Calculated properties

compound  symmetry  theory  remark  mean electron mass [m_e]
CsKAg$_{2}$Te$_{2}$  No. 164  TM  -  0.10
ordered CdCl$_{1.5}$Br$_{0.5}$  No. 25  rVV10  -  0.31
SnSi$_{3}$CGe$_{3}$  No. 25  HSE06  -  0.27
InAl$_{5}$N$_{4}$As$_{2}$  No. 146  vdW-DF3-opt2  -  0.20
RbTlIn$_{2}$Cl$_{4}$  No. 10  SCAN  doubtful  0.42
KYRuH6  F-43m  N12  -  0.73
Li$_{2}$CaCd$_{2}$Te$_{4}$  No. 12  PBEsol  -  0.19
Sr$_{3}$La$_{2}$O$_{6}$  No. 139  r²SCAN  -  0.42
KBaOH  No. 129  rMGGAC  -  0.60
TiSi$_{4}$C$_{5}$  No. 44  LDA  -  0.39
Ga$_{3}$B$_{4}$P$_{7}$  No. 160  r²SCAN  -  0.34
BaAl$_{2}$S$_{4}$  No. 97  r²SCAN  -  0.64
Ba$_{2}$La$_{2}$O$_{2}$SeS$_{2}$  No. 12  HSE06  -  0.70
Ba$_{2}$YK$_{5}$S$_{6}$  No. 12  r²SCAN  -  0.55
BaTa$_{2}$O$_{6}$  No. 162  PBEsol  doubtful  1.89
AlSc$_{2}$In$_{2}$N$_{5}$  No. 44  PBEsol  -  0.47